r²SCAN+rVV10 predicts that the reaction Ge-Se + HF → Ge-F + H-Se of one molecule with one Ge-Se bond in amorphous phase of GeSe (at one 2.4 Å bond picked for a low product, with the attacked Ge bonded to 4 Se, and the leaving Se to 2 Ge at an angle of 94° to the bond) (remark: this method missed its lab check on reaction energies; a learned potential made the glass) has a free energy of reaction (each gas at 1 bar, 25 °C) of 0.11 eV, a free energy of reaction (each gas at 1 bar, 400 °C) of 0.64 eV and a free energy of reaction (each gas at 1 bar, 900 °C) of 1.32 eV.
HSE06 hybrid DFT gives C on O's site next to Zr on Hf's site in HfO2 in Pca21 (charge -1, spin 1/2, on the O site with 4 Hf at a mean 2.18 Å, about C1 symmetry, nucleus: O with 3 Hf at 2.08 to 2.12 Å, 4.26 Å from the atom with the most spin) (remark: this charge is never the stable one; the electron may be partly the host's own) an isotropic ¹⁷O hyperfine coupling a of -10.0 MHz, an axial ¹⁷O hyperfine coupling b (A∥ = a + 2b) of -2.79 MHz, a quadrupole coupling eQVzz/h of ¹⁷O of 1.85 MHz, a field-gradient asymmetry η of 0.55, a net spin on the atom (in its Voronoi cell) of 0.016 electrons and a net s spin on the atom (in its PAW sphere) of 0.001 electrons.
ωB97M-V//ωB97X-D3(BJ) gives gaseous CoCp(PMe3)⁺ (cation of: (cyclopentadienyl)(trimethylphosphine)cobalt) a ground-state spin multiplicity of 4.
rev-vdW-DF2 predicts that the elementary step SiF3N(CH3)2* → N(CH3)2* + SiF3* over Si/Ti-terminated C54-TiSi2(131) with lattice axes ordered a < b < c (remark: DFT didn't follow the whole path) has a N-Si distance in the transition state (breaking bond) of 1.85 Å, a magnitude of the transition state's imaginary frequency (rigid slab) of 61 cm-1, a net Bader charge on the adsorbate in the transition state of -0.38 e and a zero-point correction to the forward barrier of -0.04 eV.
HSE06 on r²SCAN geometries predicts that a Zn atom (bonded to 5 O; 3.50 Å from the defect) at an O vacancy holding two H (charge +2; as one H on metal and a hydroxyl; the missing O was bonded to 1 In, 1 Ga and 1 Zn; nearest metals Ga at 2.1 Å, Zn at 2.2 Å, In at 2.7 Å, Ga at 2.8 Å and Zn at 3.1 Å) in amorphous In-Ga-Zn-O (In:Ga:Zn = 1:4:1) (remark: such values missed their lab check; a learned potential made the glass; the sign means little, as η is near 1) has a quadrupole coupling C_Q of ⁶⁷Zn of -12.6 MHz.
r²SCAN+rVV10 predicts that a short-circuited TaN(111)/Hf0.5Zr0.5O2(001)/TaN(111) capacitor with a polar Pca2_1 film and Ta-terminated electrodes (8 cation planes thick, ordered alloy, rock-salt TaN strained to fit the film, abrupt single-domain model, polarization counted from cubic fluorite, with 1 O added for each outermost cation at its top interface, polarized toward the top interface, planes counted from the interface that the polarization points away from) (remark: not checked against measurements; an electrode reconstructed) has a density of states at the Fermi level in cation plane 1 of 0.32 per eV per cation, a density of states at the Fermi level in cation plane 2 of 0.016 per eV per cation, a density of states at the Fermi level in cation plane 3 of 0.0018 per eV per cation, a density of states at the Fermi level in cation plane 4 of 0.00020 per eV per cation, a density of states at the Fermi level in cation plane 5 of 0.00016 per eV per cation and a density of states at the Fermi level in cation plane 6 of 0.0014 per eV per cation.
r2SCAN meta-GGA predicts that an O atom (bonded to 1 Ga and 2 Zn; 3.57 Å from the defect) at an O vacancy (charge +2; the missing O was bonded to 4 Zn; nearest metals Zn at 1.9 Å, Zn at 2.0 Å, Zn at 2.2 Å, Zn at 2.5 Å and Zn at 3.4 Å) in amorphous In-Ga-Zn-O (In:Ga:Zn = 1:1:4) (remark: not checked against measurements; a learned potential made the glass; includes a lasting rearrangement of the glass; without the cell's charged background, about 0.2 eV higher per unit of positive charge; with the core hole its sign may differ) has an initial-state O 1s binding-energy shift (relative to its element's mean in the defect-free film) of 0.03 eV and an initial-state O 1s binding-energy shift (relative to the same atom without the defect) of -0.14 eV.
HSE06 on r²SCAN geometries predicts that an O atom (bonded to 3 In at 2.03 to 2.11 Å) in amorphous In-Ga-Zn-O (In:Ga:Zn = 3:1:1) (defect-free, quenched sample 8) (remark: such values missed their lab check; a learned potential made the glass) has a quadrupole coupling C_Q of ¹⁷O of 5.55 MHz.
r²SCAN+rVV10 gives the reaction O-H* + O-P(NMe2)2* → (O)2P(NMe2)* + HNMe2 (later ligand exchange; following O-H* + P(NMe2)3 → O-P(NMe2)2* + HNMe2; the grafted P is bonded to one O of the surface) on non-crystalline SiO2 bearing 4.1 surface OH groups per nm² (1.45 nm² cell) (remark: one patch of a glass that a learned potential made; so low a frequency is only rough) a lower bound on the transition state's imaginary frequency of 118 cm-1.
RPBE//rev-vdW-DF2 predicts that HCHO(ads) → CH2(ads) + O(ads) on Mo(110) at a PhEt precoverage of 1.7 nm⁻² (1.75 nm² cell, PhEt: ethylbenzene) (remark: the search may have missed a lower arrangement of the layer) has an activation barrier from the adsorbed reactant of 0.61 eV and a reverse activation barrier from the separately adsorbed products of 2.18 eV.
binary-encounter-Bethe (BEB) theory on G0W0 levels//ωB97X-D3(BJ) gives gaseous SnMe3(OPh) (name: trimethyl(phenoxo)tin) (remark: this method missed its lab check) a peak total electron-impact ionization cross section of 29.7 Å².
CCSD(T)//ωB97X-D3(BJ) predicts that the gas-phase dissociation MoCpMe(CO) → MoMe(CO) + Cp (remark: not checked against measurements; some of this molecule's thresholds have a large triples correction; a ground state's spin is unsure) has a bond dissociation energy at 0 K of 4.08 eV.
r2SCAN meta-GGA gives an In atom (bonded to 5 O; 3.90 Å from the defect) at interstitial H (charge +1; as a hydroxyl; nearest metals Zn at 2.3 Å, In at 2.6 Å, In at 2.7 Å, In at 2.8 Å and In at 3.0 Å) in amorphous oxide of In and Zn in the atomic ratio 2:1 (remark: not checked against measurements; a learned potential made the glass; without the cell's charged background, about 0.2 eV higher per unit of positive charge; with the core hole its sign may differ) an initial-state In 1s binding-energy shift (relative to its element's mean in the defect-free film) of 0.23 eV and an initial-state In 1s binding-energy shift (relative to the same atom without the defect) of 0.08 eV.
ωB97X-D3(BJ) predicts that the gas-phase oxidative addition Rh(Me-amd)(CO) + SiH2Cl2 → Rh(Me-amd)(SiH2Cl)Cl(CO) (Me-amd: N,N'-dimethylacetamidinate) has a Hirshfeld charge on the Rh in the first reactant of 0.21 e, a Si-Cl distance (reacting bond in the second reactant) of 2.04 Å, a Si-Cl Mayer bond order (reacting bond in the second reactant) of 1.18 and a Hirshfeld charge on the Si in the second reactant of 0.35 e.
optB86b-vdW gives a bilayer of MoSiGeN4 (N-Ge-N-Mo-N-Si-N from the bottom) on MoSi2N4 in AbBcBbA BaAcAaB stacking (sites lettered from the bottom, anions in capitals, strained to a common lattice) (remark: not checked against measurements) a valence band maximum relative to the vacuum above of -4.818 eV and a conduction band minimum relative to the vacuum above of -3.899 eV.
RPBE//r²SCAN+rVV10 predicts that the ligand transfer F* + Al(CH3)3 → CH3* + AlF(CH3)2, which hands CH3 to a top Al atom (originally bonded to 3 O and 3 F; already with 2 CH3 in place of as many F) on fluorinated α-Al2O3(0001), with 15.3 F per nm² (1.37 nm² cell) (remark: r2SCAN+rVV10 missed its lab check on barriers; a lower path may exist; a surface atom is also pulled from its site; other bonds change too; the saddle may be that of another motion) has an activation barrier (from the adsorbed state) of 0.66 eV, a transition-state energy (relative to the separated reactants) of 0.92 eV, a reverse barrier (from an intermediate) of 1.03 eV and an overall barrier (largest rise from any state to a later one, desorption included) of 0.92 eV.
LAK ΔSCF on r²SCAN geometries gives an O atom (of a hydroxyl; neighbours Ga at 1.96 Å (which has 3 O), Zn at 2.01 Å (5 O), Zn at 2.20 Å (4 O); H at 1.000 Å; 1.0 Å from the defect) at an O vacancy holding two H (charge +2; as one H on metal and a hydroxyl; the missing O was bonded to 2 Ga and 2 Zn; nearest metals Zn at 1.5 Å, Ga at 1.9 Å, Zn at 2.2 Å, Ga at 2.3 Å and Ga at 3.3 Å) in amorphous In-Ga-Zn oxide (In:Ga:Zn = 1:3:2) (remark: a learned potential made the glass; without the cell's charged background, about 0.2 eV higher per unit of positive charge) a core-level O 1s binding-energy shift (relative to its element's mean in the defect-free film) of 1.76 eV.
DFT-LDA gives Pca2₁ ZrO2 with 6.25% Al on cation sites and 3.12% Cl on anion sites (stress-free, one quasi-random Zr30Al2O62Cl2 cell) (remark: not checked against measurements) a mean optical permittivity of 5.40.
rev-vdW-DF2 gives the band of the wag of SH2 bonded to Zn (mixed with the rock of SH2 bonded to Zn; the higher in wavenumber of 2 such; one mode per cell) at the reacting site before the step S-H* + HfCl4 → S-HfCl3* + HCl on ZnS(110) (B3 structure) with a partially dissociated H2S layer (1:1 with surface Zn, one-third present as SH + H) (1.2 nm² cell) (remark: not checked against measurements) an infrared intensity (per cell, field normal to the surface) of 0.1 km/mol.
r²SCAN+rVV10 on rev-vdW-DF2 geometries gives an ordered monolayer of the thiol C12H26S (R-SH → RS* + ½ H2, R = dodecyl) on bare Co(0001) (5.44 molecules per nm², 2 per cell) (remark: not checked against measurements; uncertain by about 0.2 μB) a change in the ferromagnetic slab's spin moment on coating of 0.1 μB per molecule.
HSE06 on r²SCAN geometries gives an O atom (bonded to 1 In and 2 Ga at 1.84 to 2.15 Å) (the lower in coupling of 2 such) in amorphous In-Ga-Zn-O (In:Ga:Zn = 2:3:1) (defect-free, quenched sample 7) (remark: such values missed their lab check; a learned potential made the glass) a quadrupole coupling C_Q of ¹⁷O of 4.50 MHz.
r²SCAN molecular dynamics gives one impact of a neutral 25 eV Ar atom on MgO(100) surface without adsorbates (incident along the normal, aimed at a point 0.1 Å from the highest atom, which is O, on a line that passes 0.09 Å from O at the top and 0.10 Å from Mg 2.1 Å below the top, slab at 0 K, depths below the host's highest atom, negative above it) (remark: one trajectory, not a mean) a distance from the projectile to its nearest atom (at 1.2 fs) of 3.52 Å, a distance from the projectile to its nearest atom (at 7.1 fs) of 2.87 Å, a distance from the projectile to its nearest atom (at 13.1 fs) of 2.24 Å, a distance from the projectile to its nearest atom (at 19.4 fs) of 1.72 Å, a distance from the projectile to its nearest atom (at 22.4 fs) of 1.63 Å and a distance from the projectile to its nearest atom (at 30 fs) of 1.82 Å.
r2SCAN meta-GGA predicts that an O atom (bonded to 2 In and 2 Zn; 3.59 Å from the defect) at interstitial H (charge +1; as a hydroxyl; nearest metals Zn at 2.4 Å, Ga at 2.4 Å, In at 2.4 Å, Zn at 2.6 Å and In at 2.7 Å) in amorphous In-Ga-Zn-O (In:Ga:Zn = 2:1:3) (remark: not checked against measurements; a learned potential made the glass; includes a lasting rearrangement of the glass; without the cell's charged background, about 0.2 eV higher per unit of positive charge; with the core hole its sign may differ) has an initial-state O 1s binding-energy shift (relative to its element's mean in the defect-free film) of 0.15 eV and an initial-state O 1s binding-energy shift (relative to the same atom without the defect) of 0.38 eV.
r²SCAN ΔSCF on r²SCAN+rVV10 geometries predicts that an I atom (in H2ISi; bonded to Si) of reacted SiH2I2 (split into H2ISi (on As) and I (on Ga)) on bare (110) face of GaAs (coverage 0.74 per nm²) (remark: its lab check passed, but had no case like this; other products may be lower) has a core-level I 3d5/2 binding energy (from the vacuum level of the adsorbate-free surface, calibrated to one measured line) of 625.47 eV.